At the r²SCAN on r²SCAN+rVV10 geometries level, a surface F atom (bonded to Hf; 1.8 Å below the adsorbate-free surface's top heavy atom) beside intact adsorbed ZnEt2 on amorphous HfO2 with 6.7 F per nm² (coverage 0.84 per nm²) (remark: one small patch, and a learned potential made the glass; the surface is metastable, as it has a lower form; a bond of the surface opens) shows a F Bader charge (ground state) of -0.75 e and a Bader charge of F with the core hole (hole charge included) of -0.01 e.